| Compound | Symmetry | Case | Method | Remark | Calculated band gap [eV] |
|---|---|---|---|---|---|
| Sc6ZnTe2 | P-62m | (10-10) surface, 13.3 Å film | r2SCAN meta-GGA | - | 0.00 |
| Ba2PdPH | #11 | (010) surface plane, 6.6 Å slab | HSE06 hybrid DFT | - | 1.39 |
| Hf5ZrFe2 | #8 | - | DFT (PBEsol) | - | 0.00 |
| Hf3O | #182 | (11-20) surface plane, 13.8 Å slab | HSE06 hybrid DFT | - | 0.00 |
| β1-K2UF6 | - | (10-10) surface plane, 5.7 Å slab | HSE06 hybrid DFT | - | 3.49 |
| In3AlP2As2 | #42 | - | r2SCANh | - | 1.60 |
| Co2AuCu3Sn6 | #149 | (11-20) surface plane, 10.6 Å slab | HSE06 hybrid DFT | - | 0.00 |
| Ta3TiSi4 | #36 | - | HSE06 hybrid DFT | - | 0.00 |
| Sc2Te3 | #70 | (100) surface plane, 4.1 Å slab | HSE06 hybrid DFT | - | 1.60 |
| Mg5SSe4 | #71 | - | HSE06 hybrid DFT | - | 2.69 |
| Mg2Cd3S4Se | #44 | - | r2SCAN meta-GGA | - | 2.14 |
| ScAlSe3 | #36 | - | DFT-LDA | - | 0.88 |
| WMoSSe3 | P2/m | sheet, 2 layers | HSE06+D3 | - | 1.89 |
| Cs2RbMnO4 | #44 | (100) surface plane, 9.4 Å slab | DFT (PBEsol) | - | 0.72 |
| MgNb2S4 | #58 | (100) surface plane, 8.6 Å slab | HSE06 hybrid DFT | - | 0.00 |
| Co2Te2ClBr | #25 | - | HISS | - | 0.00 |
| Pb4S2SeTe | #166 | (10-10) surface plane, 5.0 Å slab | HSE06 hybrid DFT | - | 1.46 |
| EuHg3 | P63/mmc | - | DFT (PBEsol) | not the ground state | 0.00 |
| ε-HFeO2 | - | - | r2SCAN+rVV10 | - | 0.53 |
| CaPdIn2 | - | (001) film, about 8 Å thick | LDA (VWN) | - | 0.00 |
| Zr2N2O | #12 | (100) surface plane, 9.5 Å slab | r2SCAN+D3(BJ)-ATM | - | 1.73 |
| NbMo3 | #225 | (110) surface plane, 8.9 Å slab | HSE06 hybrid DFT | - | 0.00 |
| Cs2TeO2F4 | #12 | (010) surface plane, 12.5 Å slab | DFT (PBEsol) | - | 2.98 |
| Hf3TiCrN4 | Cm | - | HSE03 | - | 0.00 |